DFT results

## 15R-zinc sulfide in R3m
DFT-PBEsol results
relative energy vs. the P3m1 polymorph: 0.08 meV atom⁻¹

## AuBiPb in F-43m
DFT-r2SCAN results
remark: doubtful
relative energy vs. the P3m1 polymorph: -13.65 meV atom⁻¹

## magnesium sulfide in P6_3mc, starting from the P63mc structure
DFT-r2SCAN results
relative energy vs. the P3m1 polymorph: -1.96 meV atom⁻¹

## zinc-blende Si0.5Sn0.5
GFN1-xTB (tight binding) results
relative energy vs. the P3m1 polymorph: 50.17 meV atom⁻¹

## HfTaZr in I4mm
RPA@r²SCAN results
remark: doubtful: it includes the strain energy of another functional's geometry
relative energy vs. the P3m1 polymorph: 25.97 meV atom⁻¹

## 4H-silicon carbide, starting from the P63mc structure
DFT-PBEsol results
relative energy vs. the P3m1 polymorph: -0.43 meV atom⁻¹

## SnC in P63mc
PET-MAD-S 1.6+D3(BJ) (machine-learned potential) results
relative energy vs. the P3m1 polymorph: 0.97 meV atom⁻¹

## HgPbSe2 in R-3m
WC results
remark: doubtful: it includes the strain energy of another functional's geometry
relative energy vs. the P3m1 polymorph: 1.21 meV atom⁻¹

## copper(I) hexafluoroantimonate in R-3
SevenNet-l3i5 (machine-learned potential) results
remark: doubtful: it includes the strain energy of another functional's geometry
relative energy vs. the P3m1 polymorph: -30.93 meV atom⁻¹